Calculated properties

Calculations on an Al-for-Si substitution next to a Li interstitial defect (Al<sub>Si</sub>–Li<sub>i</sub>) in α-quartz silicon(IV) oxide (C2-symmetric defect with net charge 0) with DFT-r2SCAN yield an average distance between the defect Al atom and 4 neighboring O atoms of 1.737 Å and a net integrated spin magnetization of 0 Bohr magnetons.
With optB88-vdW//rev-vdW-DF2, we obtain for CH<sub>3</sub>NH on the (111) surface of iridium (remark: the same calculation in rev-vdW-DF2 missed its lab check) a ΔE<sub>f</sub> (vs. CH<sub>4</sub>(g), NH<sub>3</sub>(g), H<sub>2</sub>(g)) of 0.30 eV.
Calculations on a substitutional Ca atom (CaC) in cubic diamond (carbon) (q = -1, S = 1/2, n<sub>def</sub> = 1 × 10²⁰ cm⁻³, no scattering by free electrons or holes) with HSE06 (partly with r²SCAN force constants) + T-matrix and Boltzmann transport (remark: the same calculation in r2SCAN missed its lab check on dopants that give free carriers; leaves out scattering by the defect's spin or reorientation; from a small supercell, whose images affect the defect strongly) yield an avg. phonon-defect scattering rate (ΔIFC only, f = 4 THz) of 2.2 ns⁻¹, an avg. phonon-defect scattering rate (ΔIFC only, f = 6 THz) of 290 ns⁻¹, an avg. phonon-defect scattering rate (ΔIFC only, f = 8 THz) of 120 ns⁻¹, an avg. phonon-defect scattering rate (ΔIFC only, f = 12 THz) of 190 ns⁻¹, an avg. phonon-defect scattering rate (ΔIFC only, f = 16 THz) of 160 ns⁻¹ and an avg. phonon-defect scattering rate (ΔIFC only, f = 24 THz) of 130 ns⁻¹.
With DFT-r2SCAN, we obtain for an In atom (bonded to 5 O and 1 H; to 6 O without the defect; 1.92 Å from the defect) at an O vacancy holding one H (charge +1; as H on metal; the missing O was bonded to 2 In and 1 Ga; nearest metals Ga at 1.6 Å, In at 2.1 Å, In at 2.9 Å, In at 3.1 Å and Ga at 3.2 Å) in amorphous In-Ga-Zn-O (In:Ga:Zn = 4:2:3) (remark: such values missed their lab check, which had only other elements; a learned potential made the glass) a QCC C_Q for In-115 of -261 MHz and an electric-field-gradient (EFG) asymmetry η of 0.37.
Calculations on substitutional Si at a site 4.5 Å below the Ti(0001) surface with rev-vdW-DF2 (remark: magnetic, but relaxed without spin) yield a Si z-coordinate relative to the top atoms of the clean slab (positive towards vacuum) of -4.53 Å, an off-site displacement of Si of 0.00 Å, a shortest d(Si–Ti) of 2.76 Å, an atoms-in-molecules (AIM) charge of silicon of -1.77 e and a maximum host-atom displacement of 0.24 Å.
Calculations on Pca2₁ HfO<sub>2</sub> with Zr on 75% of cation sites, the dopants filling neighbouring cation planes one after another along a (supercell of Zr<sub>24</sub>Hf<sub>8</sub>O<sub>64</sub>, σ<sub>ij</sub> = 0 for all components) with DFT-r2SCAN yield an a-axis lattice constant of 5.277 Å, a unit-cell parameter b of 5.061 Å and a cell parameter c of 5.088 Å.
Calculations on MoCl5 adsorbed on a full inhibitor layer of butylsilane (bound by SiH3(nBu) + H* → SiC4H11* + H2; 2.7 per nm²) on amorphous Al<sub>2</sub>O<sub>3</sub> surface bearing 7.2 OH groups per nm² (lateral cell area 1.11 nm², under 10 Pa of gas) with transition-state theory on HSE06-D3(BJ)//r²SCAN+rVV10 (remark: not checked against measurements; one patch of a glass that a learned potential made; the slab has a lower form; with estimated vibrations) yield a base-10 logarithm of the equilibrium fractional coverage of the intact adsorbate at 400 °C, without reactions of -5.7.
Calculations on the band of the Si-H stretch of SiH bonded to three Ge (one mode per cell) at the reacting site before the step Si-H* + SiMe3(NMe2) → Si-SiMe3* + HNMe2 on (2×1)-reconstructed Si<sub>0.5</sub>Ge<sub>0.5</sub>(100) surface with each dimer atom capped by a single H (cell area 1.2 nm²) with r²SCAN+rVV10 (remark: one random arrangement of the alloy) yield a harmonic frequency of 2159 cm^-1, a fundamental frequency in the Morse oscillator model of 2077 cm^-1 and a harmonic frequency of the deuterated isotopologue (D replacing H) of 1553 cm^-1.
With HSE06 (relaxed in HSE06), we obtain for Cl on O's site in amorphous InGaZnO4 (cooled at 3 K/ps) (at an O site originally bonded to Ga at 1.84 Å, In at 2.06 Å, In at 2.12 Å) (remark: a learned potential made the glass; not checked against measurements; one site in one model; the ion has left its site, so it's more like an interstitial near a neutral vacancy; includes a lasting rearrangement of the glass) a (-/+) level's depth below the conduction band minimum of -0.65 eV.
With B2GP-PLYP-D3(BJ)//ωB97X-D3(BJ), we obtain for cleavage of the TaF<sub>2</sub>–OH bond in gas-phase TaF<sub>2</sub>(OH) (remark: not checked against measurements; a ground state's spin is unsure) a ΔE<sub>diss</sub>(0 K) of 5.64 eV.
Calculations on the reaction CHCH(C)O* → CHCHO* + C* on Mo(111) with r²SCAN+rVV10//rev-vdW-DF2 (remark: the same calculation in rev-vdW-DF2 missed its lab check) yield an activation barrier relative to the adsorbed reactant of 0.95 eV.
With PBEsol on r²SCAN geometries, we obtain for an excess K atom in non-crystalline WN (largest interstitial voids as initial sites, relaxed, arithmetic mean over sites) (remark: the same calculation in r2SCAN missed its lab check; a learned potential made the glass; a lower path may be missing; some hops end in hardly any well; other atoms move most in some hops; single hops understate the barrier to diffusion) a migration barrier of the lowest-energy single hop, relative to its starting site of 3.27 eV and an E<sub>sol</sub> at the saddle point of the easiest hop, referenced to bulk K of 4.32 eV.